Relaxed structures from a DFT study of P at the coincidence interface of Mo(110) with N-terminated WC-type TaN(0001)

They can include metastable forms and reference structures, such as a clean host or a free molecule. Learned potentials proposed many of the starting structures, and made any amorphous part.

A slab (Mo89N56PTa42), relaxed in r2SCAN with the first 43 atoms held:
188
Lattice="0 7.7175 0 -13.6428 0 0 0 0 34.03" pbc="T T F"
Ta -7.311 0.34 13.397
Ta -13.247 1.516 13.412
Ta -2.503 2.002 13.376
Ta -5.38 2.527 13.371
Ta -8.296 3.112 13.43
Ta -0.578 4.255 13.393
Ta -3.467 4.739 13.373
Ta -6.343 5.292 13.394
Ta -12.262 6.477 13.447
Ta -1.54 6.986 13.381
Ta -4.421 7.488 13.366
Ta -10.272 0.92 13.471
Ta -11.268 3.704 13.487
Ta -9.288 5.874 13.455
N -6.949 1.996 14.668
N -7.91 4.771 14.691
N -5.987 6.945 14.685
N -8.869 7.511 14.684
N -12.034 0.483 14.808
N -1.248 0.929 14.797
N -4.09 1.382 14.767
N -9.873 2.564 14.752
N -13.005 3.226 14.801
N -2.207 3.646 14.785
N -5.044 4.138 14.751
N -0.305 5.943 14.792
N -3.147 6.373 14.777
N -10.993 5.407 14.867
Mo -2.553 1.939 16.229
Mo -5.4 2.187 16.242
Mo -0.736 4.326 16.245
Mo -3.5 4.634 16.224
Mo -1.613 6.983 16.233
Mo -4.436 7.294 16.222
Mo -13.432 1.659 16.27
Mo -9.119 4.539 16.331
Mo -6.352 4.677 16.347
Mo -12.505 6.724 16.314
Mo -10.798 1.793 16.408
Mo -8.129 2.03 16.39
Mo -9.86 7.12 16.394
Mo -7.203 7.239 16.376
Mo -11.783 4.179 16.456
P -11.547 2.053 5.487
N -11.834 0.609 6.41
N -10.159 2.532 6.418
N -12.679 3.006 6.403
N -1.145 0.937 6.531
N -4.1 1.488 6.503
N -7.058 2.03 6.518
N -2.077 3.663 6.497
N -5.033 4.256 6.52
N -8.015 4.769 6.521
N -0.137 5.913 6.498
N -3.12 6.449 6.497
N -6.029 6.974 6.511
N -10.909 5.391 6.551
N -8.98 7.569 6.558
Ta -7.338 0.367 7.537
Ta -2.471 2.028 7.503
Ta -5.438 2.583 7.533
Ta -3.396 4.763 7.514
Ta -6.402 5.294 7.548
Ta -9.289 5.871 7.545
Ta -1.471 6.946 7.524
Ta -4.421 7.534 7.517
Ta -8.371 3.108 7.602
Ta -0.454 4.239 7.572
Ta -12.213 6.483 7.591
Ta -10.214 0.888 7.683
Ta -13.257 1.458 7.657
Ta -11.236 3.785 7.686
N -11.9 0.364 9.143
N -1.17 0.914 9.138
N -4.111 1.451 9.1
N -7.04 2.019 9.126
N -12.878 3.142 9.135
N -2.153 3.676 9.106
N -5.095 4.201 9.113
N -8.009 4.756 9.144
N -0.201 5.87 9.128
N -3.127 6.413 9.101
N -6.067 6.964 9.11
N -9.945 2.583 9.151
N -10.943 5.336 9.196
N -8.987 7.529 9.179
Ta -7.356 0.352 10.52
Ta -13.203 1.477 10.542
Ta -2.485 2.01 10.49
Ta -5.407 2.551 10.495
Ta -8.328 3.113 10.541
Ta -0.539 4.227 10.514
Ta -3.462 4.76 10.486
Ta -6.381 5.309 10.508
Ta -1.511 6.975 10.502
Ta -4.432 7.511 10.484
Ta -10.282 0.92 10.572
Ta -11.257 3.677 10.578
Ta -9.307 5.873 10.556
Ta -12.232 6.436 10.552
N -4.099 1.439 11.929
N -2.165 3.661 11.942
N -5.073 4.195 11.938
N -3.132 6.406 11.931
N -6.043 6.954 11.938
N -11.914 0.387 12.007
N -1.193 0.92 11.955
N -7.022 2.001 11.95
N -9.958 2.573 12.017
N -12.887 3.147 11.995
N -8.001 4.765 11.972
N -10.94 5.339 12.025
N -0.218 5.894 11.97
N -8.98 7.522 11.988
Mo -0.847 0.587 18.5
Mo -6.305 0.713 18.494
Mo -3.575 0.688 18.474
Mo -1.766 3.199 18.495
Mo -7.24 3.283 18.494
Mo -4.483 3.28 18.48
Mo -13.589 5.704 18.544
Mo -8.165 5.828 18.525
Mo -2.665 5.805 18.477
Mo -5.4 5.855 18.477
Mo -11.803 0.552 18.596
Mo -9.061 0.662 18.605
Mo -12.706 3.114 18.619
Mo -9.973 3.196 18.625
Mo -10.878 5.729 18.611
Mo -5.416 1.983 20.74
Mo -2.688 1.955 20.735
Mo -3.601 4.542 20.729
Mo -4.5 7.122 20.733
Mo -1.786 7.087 20.745
Mo -13.617 1.924 20.777
Mo -10.868 1.919 20.818
Mo -8.128 1.942 20.788
Mo -11.797 4.488 20.81
Mo -9.035 4.501 20.796
Mo -6.317 4.548 20.76
Mo -0.881 4.511 20.762
Mo -12.701 7.064 20.787
Mo -9.953 7.064 20.801
Mo -7.216 7.101 20.768
Mo -11.792 0.644 23.009
Mo -3.604 0.649 22.955
Mo -0.881 0.648 22.985
Mo -9.044 0.658 23.004
Mo -6.321 0.657 22.98
Mo -12.701 3.218 23.008
Mo -9.965 3.225 23.009
Mo -7.22 3.244 23.009
Mo -4.507 3.22 22.973
Mo -1.799 3.223 22.983
Mo -13.619 5.793 22.999
Mo -10.868 5.794 23.018
Mo -8.138 5.809 23.014
Mo -5.426 5.788 22.981
Mo -2.694 5.796 22.965
Mo -13.611 1.941 25.246
Mo -8.147 1.925 25.179
Mo -5.436 1.954 25.214
Mo -2.692 1.956 25.2
Mo -11.788 4.505 25.249
Mo -3.624 4.541 25.223
Mo -0.878 4.516 25.234
Mo -9.965 7.063 25.229
Mo -7.199 7.07 25.233
Mo -4.495 7.094 25.156
Mo -1.796 7.107 25.241
Mo -10.864 1.911 25.264
Mo -9.027 4.481 25.252
Mo -6.317 4.511 25.266
Mo -12.701 7.079 25.251
Mo -3.684 0.713 27.342
Mo -9.954 3.155 27.327
Mo -1.812 3.237 27.341
Mo -4.41 3.292 27.315
Mo -8.247 5.706 27.334
Mo -2.717 5.86 27.312
Mo -11.784 0.618 27.364
Mo -8.976 0.567 27.358
Mo -0.89 0.682 27.356
Mo -12.672 3.238 27.362
Mo -10.861 5.777 27.354
Mo -0.003 5.782 27.357
Mo -6.752 1.78 27.521
Mo -5.88 7.177 27.525

A slab (Mo88N56PTa42), relaxed in r2SCAN with the first 43 atoms held:
187
Lattice="0 7.7175 0 -13.6428 0 0 0 0 34.03" pbc="T T F"
Ta -7.311 0.34 13.397
Ta -13.247 1.516 13.412
Ta -2.503 2.002 13.376
Ta -5.38 2.527 13.371
Ta -8.296 3.112 13.43
Ta -0.578 4.255 13.393
Ta -3.467 4.739 13.373
Ta -6.343 5.292 13.394
Ta -12.262 6.477 13.447
Ta -1.54 6.986 13.381
Ta -4.421 7.488 13.366
Ta -10.272 0.92 13.471
Ta -11.268 3.704 13.487
Ta -9.288 5.874 13.455
N -6.949 1.996 14.668
N -7.91 4.771 14.691
N -5.987 6.945 14.685
N -8.869 7.511 14.684
N -12.034 0.483 14.808
N -1.248 0.929 14.797
N -4.09 1.382 14.767
N -9.873 2.564 14.752
N -13.005 3.226 14.801
N -2.207 3.646 14.785
N -5.044 4.138 14.751
N -0.305 5.943 14.792
N -3.147 6.373 14.777
N -10.993 5.407 14.867
Mo -2.553 1.939 16.229
Mo -5.4 2.187 16.242
Mo -0.736 4.326 16.245
Mo -3.5 4.634 16.224
Mo -1.613 6.983 16.233
Mo -4.436 7.294 16.222
Mo -13.432 1.659 16.27
Mo -9.119 4.539 16.331
Mo -6.352 4.677 16.347
Mo -12.505 6.724 16.314
Mo -10.798 1.793 16.408
Mo -8.129 2.03 16.39
Mo -9.86 7.12 16.394
Mo -7.203 7.239 16.376
Mo -11.783 4.179 16.456
N -1.131 0.95 6.517
N -4.055 1.507 6.498
N -6.983 2.057 6.526
N -12.826 3.148 6.546
N -2.105 3.709 6.506
N -5.031 4.264 6.503
N -7.957 4.81 6.542
N -0.157 5.908 6.531
N -3.08 6.467 6.499
N -6.007 7.019 6.512
N -11.853 0.389 6.556
N -9.905 2.596 6.564
N -10.879 5.35 6.565
N -8.932 7.561 6.554
Ta -2.457 2.038 7.529
Ta -5.387 2.59 7.528
Ta -3.433 4.795 7.524
Ta -6.365 5.345 7.542
Ta -1.482 6.996 7.541
Ta -4.41 7.552 7.521
Ta -7.344 0.381 7.556
Ta -10.27 0.921 7.597
Ta -13.181 1.476 7.572
Ta -8.321 3.134 7.576
Ta -11.241 3.677 7.599
Ta -0.509 4.237 7.556
Ta -9.296 5.886 7.591
Ta -12.211 6.434 7.587
N -1.173 0.915 9.124
N -4.11 1.458 9.104
N -7.05 2.01 9.132
N -2.151 3.668 9.113
N -5.091 4.213 9.109
N -8.026 4.768 9.15
N -0.197 5.879 9.139
N -3.129 6.421 9.105
N -6.071 6.968 9.118
N -11.9 0.367 9.166
N -9.968 2.568 9.173
N -12.867 3.125 9.156
N -10.934 5.325 9.175
N -8.999 7.526 9.162
Ta -7.361 0.352 10.521
Ta -13.203 1.473 10.535
Ta -2.483 2.011 10.493
Ta -5.409 2.554 10.493
Ta -8.336 3.112 10.542
Ta -0.533 4.226 10.519
Ta -3.458 4.762 10.489
Ta -6.385 5.311 10.509
Ta -1.508 6.977 10.504
Ta -4.433 7.515 10.487
Ta -10.284 0.916 10.566
Ta -11.256 3.676 10.572
Ta -9.31 5.872 10.558
Ta -12.229 6.434 10.555
N -4.101 1.441 11.929
N -2.164 3.663 11.944
N -5.073 4.197 11.937
N -3.132 6.407 11.933
N -6.044 6.954 11.939
N -11.914 0.385 12.007
N -1.191 0.92 11.956
N -7.022 2.002 11.95
N -9.959 2.572 12.016
N -12.886 3.145 11.994
N -8.001 4.765 11.974
N -10.94 5.336 12.027
N -0.218 5.893 11.973
N -8.982 7.523 11.99
Mo -0.843 0.587 18.499
Mo -6.306 0.715 18.494
Mo -3.574 0.688 18.475
Mo -1.764 3.199 18.495
Mo -7.241 3.283 18.496
Mo -4.481 3.283 18.478
Mo -13.587 5.706 18.546
Mo -8.167 5.829 18.525
Mo -2.662 5.809 18.474
Mo -5.398 5.858 18.478
Mo -11.801 0.555 18.597
Mo -9.061 0.662 18.607
Mo -12.706 3.116 18.621
Mo -9.975 3.195 18.624
Mo -10.877 5.731 18.613
Mo -5.415 1.984 20.737
Mo -2.684 1.956 20.726
Mo -6.318 4.549 20.749
Mo -3.603 4.54 20.728
Mo -4.5 7.125 20.727
Mo -1.788 7.088 20.745
Mo -13.612 1.927 20.778
Mo -10.861 1.92 20.821
Mo -8.129 1.946 20.79
Mo -11.789 4.492 20.817
Mo -9.031 4.506 20.797
Mo -0.882 4.513 20.763
Mo -12.7 7.068 20.788
Mo -9.952 7.071 20.798
Mo -7.221 7.105 20.766
Mo -11.785 0.646 23.016
Mo -9.032 0.657 23.032
Mo -6.317 0.67 22.985
Mo -3.609 0.665 22.958
Mo -0.882 0.653 22.984
Mo -12.7 3.221 23.005
Mo -9.952 3.222 23.027
Mo -7.226 3.23 23.008
Mo -4.505 3.229 22.958
Mo -1.797 3.229 22.982
Mo -13.616 5.797 22.993
Mo -10.867 5.793 23.013
Mo -8.142 5.801 22.997
Mo -5.425 5.795 22.967
Mo -2.697 5.805 22.965
Mo -13.615 1.945 25.241
Mo -2.704 1.928 25.215
Mo -5.442 1.967 25.242
Mo -11.786 4.522 25.236
Mo -6.311 4.523 25.21
Mo -3.61 4.523 25.209
Mo -0.874 4.509 25.233
Mo -12.698 7.079 25.244
Mo -7.209 7.083 25.215
Mo -4.497 7.102 25.176
Mo -1.784 7.094 25.219
Mo -10.87 1.943 25.257
Mo -8.116 1.951 25.294
Mo -9.018 4.495 25.252
Mo -9.957 7.089 25.25
Mo -9.04 0.594 27.322
Mo -6.315 0.569 27.287
Mo -10.065 3.234 27.346
Mo -4.412 3.283 27.3
Mo -8.061 5.843 27.259
Mo -2.699 5.819 27.298
P -5.343 5.865 27.257
Mo -11.802 0.605 27.362
Mo -3.631 0.676 27.351
Mo -0.903 0.676 27.356
Mo -12.669 3.212 27.368
Mo -1.846 3.212 27.351
Mo -13.623 5.771 27.357
Mo -10.862 5.775 27.361

A slab (Mo89N56PTa42), relaxed in r2SCAN with the first 43 atoms held:
188
Lattice="0 7.7175 0 -13.6428 0 0 0 0 34.03" pbc="T T F"
Ta -7.311 0.34 13.397
Ta -13.247 1.516 13.412
Ta -2.503 2.002 13.376
Ta -5.38 2.527 13.371
Ta -8.296 3.112 13.43
Ta -0.578 4.255 13.393
Ta -3.467 4.739 13.373
Ta -6.343 5.292 13.394
Ta -12.262 6.477 13.447
Ta -1.54 6.986 13.381
Ta -4.421 7.488 13.366
Ta -10.272 0.92 13.471
Ta -11.268 3.704 13.487
Ta -9.288 5.874 13.455
N -6.949 1.996 14.668
N -7.91 4.771 14.691
N -5.987 6.945 14.685
N -8.869 7.511 14.684
N -12.034 0.483 14.808
N -1.248 0.929 14.797
N -4.09 1.382 14.767
N -9.873 2.564 14.752
N -13.005 3.226 14.801
N -2.207 3.646 14.785
N -5.044 4.138 14.751
N -0.305 5.943 14.792
N -3.147 6.373 14.777
N -10.993 5.407 14.867
Mo -2.553 1.939 16.229
Mo -5.4 2.187 16.242
Mo -0.736 4.326 16.245
Mo -3.5 4.634 16.224
Mo -1.613 6.983 16.233
Mo -4.436 7.294 16.222
Mo -13.432 1.659 16.27
Mo -9.119 4.539 16.331
Mo -6.352 4.677 16.347
Mo -12.505 6.724 16.314
Mo -10.798 1.793 16.408
Mo -8.129 2.03 16.39
Mo -9.86 7.12 16.394
Mo -7.203 7.239 16.376
Mo -11.783 4.179 16.456
P -0.484 4.258 5.415
N -12.999 3.276 6.424
N -1.92 3.769 6.401
N -0.21 5.723 6.419
N -11.893 0.39 6.526
N -1.116 1.033 6.455
N -4.058 1.498 6.486
N -6.992 2.037 6.529
N -5.033 4.255 6.498
N -10.996 5.312 6.52
N -3.002 6.398 6.456
N -5.999 7.018 6.526
N -9.938 2.579 6.552
N -7.977 4.811 6.556
N -8.943 7.539 6.558
Ta -13.168 1.485 7.543
Ta -2.463 2.03 7.525
Ta -5.373 2.577 7.509
Ta -3.429 4.783 7.514
Ta -6.363 5.333 7.539
Ta -1.454 7.067 7.509
Ta -4.344 7.511 7.494
Ta -7.352 0.358 7.562
Ta -10.278 0.905 7.571
Ta -8.333 3.127 7.576
Ta -11.236 3.665 7.589
Ta -9.361 5.854 7.581
Ta -12.217 6.46 7.579
Ta -0.509 4.248 7.847
N -1.183 0.915 9.11
N -4.103 1.453 9.097
N -7.052 2.002 9.122
N -2.158 3.673 9.107
N -5.088 4.214 9.105
N -8.024 4.757 9.149
N -0.187 5.905 9.145
N -3.141 6.425 9.095
N -6.084 6.956 9.116
N -11.893 0.363 9.165
N -9.959 2.576 9.168
N -12.854 3.125 9.151
N -10.918 5.328 9.163
N -8.995 7.524 9.156
Ta -7.362 0.348 10.52
Ta -13.2 1.47 10.528
Ta -2.488 2.009 10.49
Ta -5.409 2.551 10.487
Ta -8.332 3.11 10.541
Ta -3.465 4.765 10.486
Ta -6.388 5.307 10.508
Ta -1.513 6.984 10.495
Ta -4.439 7.513 10.477
Ta -10.28 0.917 10.559
Ta -11.247 3.676 10.568
Ta -0.531 4.23 10.573
Ta -9.306 5.871 10.554
Ta -12.221 6.439 10.553
N -1.192 0.921 11.949
N -4.102 1.44 11.925
N -7.021 2.001 11.95
N -2.171 3.661 11.95
N -5.073 4.195 11.935
N -3.134 6.408 11.928
N -6.045 6.952 11.938
N -11.913 0.386 12.003
N -9.958 2.572 12.014
N -12.877 3.141 11.999
N -8.001 4.764 11.974
N -10.939 5.335 12.024
N -0.215 5.904 11.981
N -8.982 7.523 11.988
Mo -0.846 0.585 18.502
Mo -6.305 0.712 18.496
Mo -3.575 0.688 18.474
Mo -1.765 3.199 18.493
Mo -7.239 3.281 18.495
Mo -4.481 3.279 18.483
Mo -13.586 5.704 18.543
Mo -8.164 5.827 18.526
Mo -2.664 5.807 18.475
Mo -5.398 5.856 18.478
Mo -11.801 0.553 18.594
Mo -9.061 0.659 18.605
Mo -12.707 3.114 18.619
Mo -9.972 3.193 18.625
Mo -10.876 5.729 18.611
Mo -2.69 1.948 20.737
Mo -5.414 1.982 20.735
Mo -3.602 4.539 20.731
Mo -4.5 7.12 20.73
Mo -1.785 7.083 20.74
Mo -13.613 1.924 20.775
Mo -10.861 1.915 20.818
Mo -8.122 1.945 20.793
Mo -11.788 4.488 20.813
Mo -9.03 4.501 20.793
Mo -6.317 4.547 20.753
Mo -0.886 4.509 20.762
Mo -12.701 7.063 20.783
Mo -9.949 7.067 20.798
Mo -7.217 7.101 20.771
Mo -11.786 0.641 23.011
Mo -0.88 0.647 22.98
Mo -9.034 0.657 23.023
Mo -6.315 0.651 22.994
Mo -3.608 0.653 22.962
Mo -12.701 3.216 23
Mo -9.957 3.218 23.018
Mo -7.226 3.224 23.013
Mo -4.509 3.227 22.971
Mo -1.792 3.222 22.974
Mo -13.614 5.79 22.99
Mo -10.865 5.79 23.007
Mo -8.137 5.796 23.011
Mo -5.423 5.788 22.988
Mo -2.7 5.799 22.977
Mo -13.61 1.941 25.236
Mo -2.69 1.932 25.202
Mo -5.429 1.952 25.234
Mo -11.783 4.514 25.224
Mo -6.322 4.505 25.244
Mo -3.597 4.509 25.225
Mo -0.872 4.506 25.23
Mo -12.699 7.078 25.231
Mo -9.956 7.082 25.243
Mo -7.225 7.079 25.235
Mo -4.505 7.078 25.22
Mo -1.781 7.086 25.217
Mo -10.871 1.934 25.25
Mo -8.13 1.933 25.256
Mo -9.026 4.488 25.254
Mo -9.05 0.574 27.326
Mo -6.288 0.616 27.328
Mo -3.599 0.663 27.345
Mo -0.881 0.685 27.349
Mo -10.051 3.221 27.343
Mo -4.423 3.211 27.332
Mo -8.164 5.816 27.332
Mo -2.675 5.83 27.344
Mo -5.409 5.86 27.318
Mo -11.803 0.611 27.354
Mo -12.661 3.211 27.365
Mo -1.823 3.232 27.357
Mo -13.599 5.762 27.35
Mo -10.874 5.776 27.357

A slab (Mo89N56PTa42), relaxed in r2SCAN with the first 43 atoms held:
188
Lattice="0 7.7175 0 -13.6428 0 0 0 0 34.03" pbc="T T F"
Ta -7.311 0.34 13.397
Ta -13.247 1.516 13.412
Ta -2.503 2.002 13.376
Ta -5.38 2.527 13.371
Ta -8.296 3.112 13.43
Ta -0.578 4.255 13.393
Ta -3.467 4.739 13.373
Ta -6.343 5.292 13.394
Ta -12.262 6.477 13.447
Ta -1.54 6.986 13.381
Ta -4.421 7.488 13.366
Ta -10.272 0.92 13.471
Ta -11.268 3.704 13.487
Ta -9.288 5.874 13.455
N -6.949 1.996 14.668
N -7.91 4.771 14.691
N -5.987 6.945 14.685
N -8.869 7.511 14.684
N -12.034 0.483 14.808
N -1.248 0.929 14.797
N -4.09 1.382 14.767
N -9.873 2.564 14.752
N -13.005 3.226 14.801
N -2.207 3.646 14.785
N -5.044 4.138 14.751
N -0.305 5.943 14.792
N -3.147 6.373 14.777
N -10.993 5.407 14.867
Mo -2.553 1.939 16.229
Mo -5.4 2.187 16.242
Mo -0.736 4.326 16.245
Mo -3.5 4.634 16.224
Mo -1.613 6.983 16.233
Mo -4.436 7.294 16.222
Mo -13.432 1.659 16.27
Mo -9.119 4.539 16.331
Mo -6.352 4.677 16.347
Mo -12.505 6.724 16.314
Mo -10.798 1.793 16.408
Mo -8.129 2.03 16.39
Mo -9.86 7.12 16.394
Mo -7.203 7.239 16.376
Mo -11.783 4.179 16.456
P -5.404 2.603 5.397
N -4.25 1.626 6.385
N -6.823 2.112 6.41
N -5.105 4.068 6.397
N -6.016 7.095 6.45
N -1.163 0.932 6.508
N -2.227 3.667 6.467
N -7.9 4.741 6.497
N -0.167 5.891 6.532
N -3.128 6.46 6.473
N -8.949 7.555 6.537
N -11.865 0.373 6.556
N -9.918 2.591 6.552
N -12.844 3.156 6.558
N -10.877 5.353 6.572
Ta -7.348 0.373 7.548
Ta -2.467 2.016 7.529
Ta -0.59 4.204 7.543
Ta -3.455 4.811 7.525
Ta -6.34 5.412 7.512
Ta -1.507 6.974 7.52
Ta -4.405 7.549 7.499
Ta -10.259 0.916 7.569
Ta -13.204 1.473 7.566
Ta -8.316 3.127 7.56
Ta -11.243 3.67 7.591
Ta -9.237 5.853 7.556
Ta -12.228 6.416 7.584
Ta -5.395 2.591 7.828
N -1.172 0.923 9.12
N -4.091 1.457 9.104
N -7.042 2.017 9.121
N -2.14 3.671 9.106
N -5.078 4.244 9.118
N -8.033 4.769 9.139
N -0.201 5.876 9.132
N -3.125 6.417 9.108
N -6.076 6.969 9.107
N -11.905 0.358 9.151
N -9.967 2.569 9.164
N -12.87 3.111 9.152
N -10.947 5.313 9.166
N -8.991 7.52 9.15
Ta -7.365 0.351 10.516
Ta -13.201 1.469 10.533
Ta -2.474 2.011 10.493
Ta -8.342 3.115 10.536
Ta -0.53 4.224 10.513
Ta -3.451 4.767 10.491
Ta -6.39 5.318 10.501
Ta -9.316 5.87 10.546
Ta -1.505 6.978 10.498
Ta -4.431 7.512 10.482
Ta -10.284 0.912 10.556
Ta -5.406 2.558 10.55
Ta -11.26 3.671 10.568
Ta -12.231 6.43 10.551
N -4.094 1.436 11.936
N -2.163 3.663 11.942
N -5.072 4.208 11.947
N -3.131 6.408 11.931
N -6.046 6.956 11.933
N -11.912 0.383 12.005
N -1.19 0.919 11.955
N -7.031 2.001 11.956
N -9.959 2.57 12.011
N -12.885 3.143 11.993
N -8.004 4.765 11.968
N -10.941 5.334 12.024
N -0.218 5.893 11.972
N -8.982 7.521 11.985
Mo -0.846 0.588 18.502
Mo -6.304 0.714 18.495
Mo -3.574 0.691 18.474
Mo -1.764 3.202 18.493
Mo -7.239 3.284 18.495
Mo -4.481 3.282 18.483
Mo -13.585 5.707 18.543
Mo -8.163 5.829 18.525
Mo -2.663 5.81 18.475
Mo -5.397 5.859 18.478
Mo -11.8 0.555 18.595
Mo -9.06 0.661 18.605
Mo -12.706 3.117 18.619
Mo -9.971 3.196 18.625
Mo -10.875 5.732 18.611
Mo -5.412 1.988 20.734
Mo -2.689 1.953 20.736
Mo -3.601 4.545 20.73
Mo -4.498 7.126 20.73
Mo -1.783 7.088 20.74
Mo -13.611 1.929 20.775
Mo -10.859 1.92 20.818
Mo -8.12 1.951 20.793
Mo -11.787 4.494 20.813
Mo -9.028 4.507 20.793
Mo -0.884 4.514 20.762
Mo -6.315 4.552 20.753
Mo -12.7 7.068 20.783
Mo -9.948 7.072 20.798
Mo -7.216 7.106 20.771
Mo -11.783 0.648 23.011
Mo -9.032 0.664 23.024
Mo -6.313 0.659 22.994
Mo -3.606 0.66 22.962
Mo -0.878 0.654 22.98
Mo -12.698 3.224 23.001
Mo -9.955 3.225 23.018
Mo -7.224 3.231 23.013
Mo -4.506 3.234 22.97
Mo -1.789 3.23 22.974
Mo -13.612 5.797 22.99
Mo -10.863 5.798 23.007
Mo -8.135 5.803 23.011
Mo -5.42 5.796 22.987
Mo -2.697 5.806 22.977
Mo -13.607 1.95 25.235
Mo -2.688 1.941 25.202
Mo -5.426 1.961 25.233
Mo -11.781 4.523 25.224
Mo -6.319 4.513 25.244
Mo -3.595 4.518 25.224
Mo -0.87 4.515 25.23
Mo -12.696 7.087 25.231
Mo -9.954 7.09 25.243
Mo -7.222 7.087 25.235
Mo -4.502 7.086 25.218
Mo -1.778 7.094 25.216
Mo -10.868 1.943 25.251
Mo -8.127 1.942 25.256
Mo -9.023 4.497 25.254
Mo -9.048 0.582 27.327
Mo -6.287 0.622 27.326
Mo -3.598 0.672 27.345
Mo -0.879 0.695 27.349
Mo -10.048 3.23 27.342
Mo -4.423 3.223 27.331
Mo -8.163 5.823 27.331
Mo -2.673 5.839 27.344
Mo -5.405 5.864 27.317
Mo -11.801 0.621 27.354
Mo -12.66 3.221 27.365
Mo -1.82 3.241 27.357
Mo -13.598 5.772 27.351
Mo -10.873 5.786 27.357
